One CO molecule in a-C:H with a hydrogen content of 36 at.% (simulation cell C₉₆H₅₄) (at one cell's bottleneck, in a ring of 23 C atoms, centred 1.57 Å from the nearest atom of the undisturbed glass, closest contact O to H 2.06 Å) was studied in r2SCAN+rVV10 (remark: the glass is a bond-switching model; for the intact gas, which may also react with the glass), where its jump length across the barrier equals 7.9 Å, its maximum displacement of any glass atom between the initial and final states of the hop equals 0.2 Å, its energy barrier for that single jump from its higher-energy side at coarser settings equals 1.45 eV and its ΔE‡ for that one hop from the deeper to the shallower site (coarser settings) equals 1.51 eV.

A Ga atom (bonded to 4 O; 3.55 Å from the defect) at interstitial H (charge +1; as a hydroxyl; nearest metals Ga at 2.4 Å, Zn at 2.5 Å, Zn at 2.6 Å, In at 2.9 Å and Zn at 2.9 Å) in a-InGaZnO₄ model prepared by cooling at 270 K/ps was studied in HSE06 on r2SCAN geometries (remark: such values missed their lab check; a learned potential made the glass; includes a lasting rearrangement of the glass), where its gallium-71 quadrupolar coupling C_Q equals 8.3 MHz.

Within r2SCAN+rVV10, single Y atom on freestanding monolayer h-BN with one B vacancy (at the transition state for passing through) is found to have a distortion energy of the sheet of 2.49 eV.

Within ωB97M-V//ωB97X-D3(BJ) (ωB97X-V for some structures), the reactant complex of the gas-phase oxidative addition Ru(cymene) + HCl → RuH(cymene)Cl (triplet; cymene: p-cymene) (remark: not checked against measurements) is found to have a relative enthalpy at 298 K (vs. separated reactants) of -45.9 kJ mol⁻¹.

Within r2SCAN+rVV10, a freestanding (10-10)-oriented film of wurtzite GaN (P63mc, 6 cation layers thick) (2×1 cell, with 1 NH3 taken up on each face per 33 Å² cell) (remark: not checked against measurements) is found to have an average bond length in cation layer 1 from the surface (averaged over both surfaces) of 1.923 Å, an average bond length in cation layer 2 from the surface (averaged over both surfaces) of 1.949 Å and an average bond length in cation layer 3 from the surface (averaged over both surfaces) of 1.948 Å.

One Kr atom in amorphous Si2N2O was studied in r2SCAN on r2SCAN+rVV10 geometries (remark: not checked against measurements; a learned potential made the glass; in some cells counted from a lower form of the glass), where its median diffusion barrier over 5 cells (highest point on the lowest-barrier path through the glass, relative to the lowest-energy site) equals 5.61 eV.

Bi on Si's site next to interstitial N in diamond cubic Si (Fd-3m) (charge 0, Cs symmetry, atom: the defect's N, with 3 Si as neighbours) was studied in r²SCAN, where its on-site force constant along the stiffest axis (all other atoms fixed) equals 44.1 eV/Å², its self-force constant along the middle principal axis with the rest of the lattice frozen equals 17.2 eV/Å² and its on-site IFC (softest axis, other atoms fixed) equals 3.10 eV/Å².

Within a collision-limit estimate on ωB97M(2)//PBE0-D3(BJ), the gas-phase reaction AuMe(NH3) → AuMe + NH3 (remark: not checked against measurements) is found to have a log10(k∞,max/s⁻¹) at 200 °C of 3.0, a log10(k∞,max/s⁻¹) at 300 °C of 5.4 and a log10(k∞,max/s⁻¹) at 400 °C of 7.1.

Os2Al3 (I4/mmm) was studied in HSE (remark: not checked against measurements), where its ρλ along the a axis at constant λ equals 13.7 ×10⁻¹⁶ Ω m², its product of bulk resistivity and electron mean free path for current along c, with constant mean free path equals 43.2 ×10⁻¹⁶ Ω m² and its direction-averaged ρ₀λ product (constant mean free path approximation) equals 17.7 ×10⁻¹⁶ Ω m².

Within harmonic transition-state theory on optB88-vdW//rev-vdW-DF2, SiH₃SiH₂SiH₂* dissociation to SiH₂SiH₂* + SiH₃* on Si-terminated MoSi₂(112) (tetragonal phase) (remark: the same calculation in rev-vdW-DF2 missed its lab check on barriers) is found to have a log10(k_1/s⁻¹), forward step, T = 200 °C of 2.8, a log10(k_1/s⁻¹), forward step, T = 300 °C of 4.4, a log10(k_1/s⁻¹), forward step, T = 400 °C of 5.5 and a common logarithm of the rate constant of the back reaction in s⁻¹ per site, at 300 °C and unit coverages of -2.7.

•Si≡(Ge,O,Si) dangling bond near the interface of the HfO₂/SiO₂/Si₀.₅Ge₀.₅(001) stack with the Si₀.₅Ge₀.₅ strained to Si (0.7 Å into the Si0.5Ge0.5 from interface 1, the upper (001) face of Si0.5Ge0.5 against SiO2, total charge 0, reaction: Si• + HF → Si-F + H) was studied in r2SCAN + harmonic transition-state theory (remark: one path at one site in one model; the released atom ends up bonded, not free; only H's modes are counted, with one too many at the saddle; no tunnelling; not checked against measurements), where its KIE (k_H/k_D) of the forward reaction at 125 °C equals 2.5, its KIE (k_H/k_D) of the forward reaction at 400 °C equals 1.6, its KIE (k_H/k_D) of the reverse reaction at 125 °C equals 1.0 and its KIE (k_H/k_D) of the reverse reaction at 400 °C equals 1.0.

Aluminum on the hafnium site in monoclinic HfO₂ (charge 0, spin 1/2, about C1 symmetry, nucleus: O with 1 Al at 1.85 Å and 2 Hf at 2.03 to 2.13 Å, 2.65 Å from the atom with the most spin) was studied in HSE (remark: a lower, rearranged state exists), where its smallest-magnitude principal value of the ¹⁷O hyperfine tensor equals -0.82 MHz, its principal component of A(¹⁷O) with the second-largest magnitude equals -0.89 MHz, its ¹⁷O A-tensor eigenvalue of largest magnitude equals -19.3 MHz and its core contribution to the ¹⁷O Fermi contact term equals 4.89 MHz.

Within r²SCAN, boron interstitial migration in zinc-blende AlAs (path: the lowest for long-range travel, charge +1) (remark: a rival form or path lies close; not checked against measurements) is found to have a diffusion barrier at -1.5% volume change under isotropic (hydrostatic) strain of 0.267 eV, a diffusion barrier at +1.5% volume change under isotropic (hydrostatic) strain of 0.412 eV, a migration energy at -2% biaxial strain in the (001) plane for the most favorable orientation of 0.248 eV, a migration energy at +2% biaxial strain in the (001) plane for the most favorable orientation of 0.421 eV, a diffusion barrier for the most favourable orientation under uniaxial [110] loading, strain -1% of 0.335 eV and a diffusion barrier for the most favourable orientation under uniaxial [110] loading, strain +1% of 0.384 eV.

A free-standing 0.35 nm thick (10-10) film of VSi₂ (P6₂22) (5 atomic layers, both faces Si-terminated and cut 0.64 Å above the next Si layer) was studied in r²SCAN (remark: magnetic here, unlike the bulk, perhaps spuriously; functionals differ widely on its moments), where its maximum atomic magnetic moment equals 1.06 μB, its min. on-site moment μ_min (negative if antiparallel to μ_max) equals -0.02 μB and its sum of local magnetic moments per 8-atom cell equals 2.04 μB.

Within DD-PBE0 on HSE06 geometries, copper on the titanium site in anatase TiO₂ (charge +1, spin 2, about Cs symmetry, nucleus: Cu with 6 O at 1.94 to 2.04 Å, part of the defect and with the most spin) (remark: not checked against measurements; a lower, rearranged state exists) is found to have a ⁶³Cu NQCC (eQV_zz/h) of -5.36 MHz.

the reaction SiFI* → SiF* + I* on Ni-terminated δ-Ni2Si(100) (axes b < a < c) was studied in RPBE//rev-vdW-DF2 (remark: not checked against measurements; an adsorbate has partly split), where its surface reaction energy ΔE, each adsorbate in its own cell equals -0.40 eV.